First-principles data

formula	symmetry	system	theory	remark	result	observed
RbYOS	No. 25	-	r²SCAN	doubtful	hole mass (harmonic mean over directions) 0.916 m_e	-
CrF2	No. 14	+2.25% uniaxial strain along [100]	PBEsol	doubtful	hole mass (harmonic mean over directions) 5.247 m_e	-
Li2ZnO2	P21/c	-	PW91	doubtful	hole mass (harmonic mean over directions) 1.347 m_e	-
ZrSi5C4Ge2	R3	-	r²SCAN	-	hole mass (harmonic mean over directions) 0.413 m_e	-
Ga2Al3BN6	No. 156	-	PBE	-	hole mass (harmonic mean over directions) 0.677 m_e	-
Sn6MgZnO8	-	sheet	PBEsol	doubtful	hole mass (harmonic mean over directions) 5.718 m_e	-
LuAl3O6	R3	+1.6% uniaxial strain along [1-100]	r²SCAN	doubtful	hole mass (harmonic mean over directions) 2.428 m_e	-
K2SbNbO6	No. 225	-	PBE	doubtful	hole mass (harmonic mean over directions) 1.488 m_e	-
ordered In0.5Al1.5O3	No. 8	+1% biaxial strain in the (001) plane	PBE	doubtful	hole mass (harmonic mean over directions) 3.428 m_e	-
GeSSe	No. 7	-	LDA	-	hole mass (harmonic mean over directions) 0.498 m_e	-
Sr2HfTiO6	No. 25	+2.25% uniaxial strain along [100], other dimensions held	PBEsol	doubtful	hole mass (harmonic mean over directions) 1.315 m_e; energy relative to the unstrained cell 6.001 meV/atom	-
BaCaSn2O6	No. 123	-	PBEsol	doubtful	hole mass (harmonic mean over directions) 1.849 m_e	-
24R-SiC	-	+2.4% shear strain between [0001] and [1-100]	PBE+D3(BJ)	-	hole mass (harmonic mean over directions) 0.629 m_e	unstrained SiC (4H, P63mc): hole mass 1 m_e (300 K)
β-Si3N4	P63/m	+0.8% uniaxial strain along [0001]	PBE	-	hole mass (harmonic mean over directions) 1.024 m_e; energy relative to the unstrained cell 0.974 meV/atom; uniaxial stress, positive in tension 3.801 GPa	-
KLiTaNbO6	No. 146	-	r²SCAN	doubtful	hole mass (harmonic mean over directions) 1.960 m_e	-
CuNbO3	No. 167	-	PBEsol	-	hole mass (harmonic mean over directions) 2.069 m_e; shear modulus (Hill average) 43.18 GPa; Young's modulus (Hill average) 121.9 GPa; elastic constant C11 348.7 GPa; elastic constant C12 209.0 GPa; elastic constant C13 174.0 GPa	-
half-Heusler ScNiBi	-	-	r²SCAN	doubtful: the gap is so narrow that the bands may be inverted	hole mass (harmonic mean over directions) 0.257 m_e	-
ordered W0.25Mo0.75S2	No. 187	-	LDA	-	hole mass (harmonic mean over directions) 0.779 m_e	-
CdPbO2	-	free-standing 2D crystal	PBE+D3	-	hole mass (harmonic mean over directions) 0.617 m_e	-
Al2B3N3P2	No. 8	at 20 GPa	LDA	doubtful	hole mass (harmonic mean over directions) 0.445 m_e	-
Zn2SSe	Cm	-	PBEsol	-	hole mass (harmonic mean over directions) 0.335 m_e	-
PbZnSSe	No. 156	-	vdW-DF2	doubtful: the gap is so narrow that the bands may be inverted	hole mass (harmonic mean over directions) 0.316 m_e	-
Sc2InN3	No. 164	at 3 GPa	PBEsol	-	hole mass (harmonic mean over directions) 0.405 m_e	-
18R-ZnS	-	-	LDA	-	hole mass (harmonic mean over directions) 0.394 m_e	ZnS (wurtzite, P63mc): hole mass 0.6 m_e